DFT results

Task: estimate the r2SCAN+rVV10 result for the reaction O-H* + Hf(NMe2)4 → O-Hf(NMe2)3* + HNMe2 (Hf(NMe2)4 = tetrakis(dimethylamido)hafnium) at a full inhibitor layer of acetic acid (bound by AcOH + OH* → C2H3O2* + H2O; 5.4 per nm²) on amorphous Al2O3 with 7.2 OH per nm² (1.11 nm² cell) (remark: not checked against measurements; a surface atom is drawn up, over an unknown barrier; one patch of a glass that a learned potential made; the reference layer relaxed to a lower form; the slab has a lower form).
Answer: reaction energy (from the separated reactants to the adsorbed products) 0.39 eV and reaction energy (from the separated reactants to the separated products) 0.68 eV